Computed values

Formula & Symmetry & Method & Result \\
\hline
LiAgHg$_2$Br$_6$ & No. 148 & r²SCAN+rVV10 & electron mass (in the ab plane) 0.30 m_e; electron mass (along c) 0.50 m_e \\
Ag3AsO4 & R3c & r2SCAN & electron mass (in the ab plane) 0.49 m_e; electron mass (along c) 0.35 m_e \\
NpI$_2$Br & No. 12 & r²SCAN+rVV10 & electron mass (at 11° from c) 6.3 m_e; electron mass (at 11° from the normal to the bc plane) 8.9 m_e; electron mass (along b) 20 m_e \\
FrNaSO$_4$ & No. 11 & r2SCAN & electron mass (along b) 0.44 m_e; electron mass (at 24° from [101]) 0.45 m_e; electron mass (along [10−1]) 0.48 m_e \\
InSnBr2Cl & Imm2 & r²SCAN+rVV10 & electron mass (along c) 0.11 m_e; electron mass (along a) 0.49 m_e; electron mass (along b) 1.9 m_e \\
TlBi$_2$O$_4$Br & No. 123 & r2SCAN & electron mass (in the ab plane) 0.26 m_e; electron mass (along c) 0.53 m_e \\
Mg$_5$CdO$_6$ & No. 12 & r2SCAN & electron mass (at 23° from the normal to the bc plane) 0.35 m_e; electron mass (along b) 0.35 m_e; electron mass (at 23° from c) 0.35 m_e \\
Gd2ZnTiO6 & P21/c & r2SCAN & electron mass (along b) 1.5 m_e; electron mass (at 4° from c) 3.5 m_e; electron mass (at 4° from the normal to the bc plane) 11 m_e \\
Ba$_2$WO$_3$F$_4$ & No. 9 & r2SCAN & electron mass (along c) 0.72 m_e; electron mass (along b) 38 m_e; electron mass (normal to the bc plane) 40 m_e \\
RuAgRbF6 & P312 & r2SCAN & electron mass (in the ab plane) 26 m_e \\
KLi2Np3S8 & R3m & r²SCAN+rVV10 & electron mass (in the ab plane) 2.7 m_e; electron mass (along c) 8.2 m_e \\
ZrF$_4$·3H$_2$O & No. 2 & r²SCAN+rVV10 & electron mass (at 6° from c) 7.3 m_e; electron mass (at 16° from [110]) 17 m_e; electron mass (at 7° from [1−10]) 45 m_e \\